When Y₂Ni₂In (space group Immm, no. 71) is calculated with r²SCAN, the ρ is 6.83 g/cm³, the E_coh is 4.48 eV atom⁻¹ and the DOS at EF is 0.68 per eV per atom.

We ran HSE06 on ZrTeI₂ (space group C2/m, no. 12) and found that its theoretical minimum direct band gap is 1.41 eV, its ρ is 4.68 g/cm³ and its formation energy with respect to competing phases is 22 meV/atom.